DFT results

## Ba1 P1 Pt1 (No. 198)
r²SCAN results
net magnetic moment: 0.00 μB/atom

## Pt1 Ti1 Zn2 (No. 225)
r2SCAN+rVV10 results
net magnetic moment: 0.00 μB/atom

## chlorine azide (N3Cl) (No. 36)
r2SCAN+D4 results
net magnetic moment: 0.00 μB/atom

## AsNS2F6 (C2/m)
optB86b-vdW results
net magnetic moment: 0.00 μB/atom

## Ac1 Cu1 O3 (No. 221)
GGA-PBEsol results
net magnetic moment: 0.00 μB/atom

## Ge2 La1 Pd2 (No. 139)
r²SCAN results
net magnetic moment: 0.00 μB/atom

## O4 Y2 (No. 12)
HSE results
net magnetic moment: 0.00 μB/atom

## B2 ZrRu (Pm-3m)
r²SCAN results
net magnetic moment: 0.00 μB/atom

## Fe2NiIr (I4/mmm)
r²SCAN results
net magnetic moment: 0.00 μB/atom

## Au3 F6 Y1 (No. 162)
r²SCAN results
net magnetic moment: 0.00 μB/atom

## γ-CuTi-type ZrAg
r²SCAN results
net magnetic moment: 0.00 μB/atom

## Cs2 F2 O2 Ti1 (No. 44)
r2SCAN+rVV10 results
net magnetic moment: 0.00 μB/atom

## Hf2 K1 La1 O6 (No. 8)
r²SCAN results
net magnetic moment: 0.00 μB/atom

## B2 K1 O6 Ta1 (No. 148)
HSE results
net magnetic moment: 0.00 μB/atom

## Ac1 O2 Te1 Y1 (No. 63)
HSE results
net magnetic moment: 0.00 μB/atom

## Cu2 Hg1 S4 Si1 (No. 82)
r²SCAN results
net magnetic moment: 0.00 μB/atom